{"compound": "BaSrCoF₆", "space_group": "Aea2, orthorhombic", "method": "PBE+U", "E_f [eV/atom]": -3.6}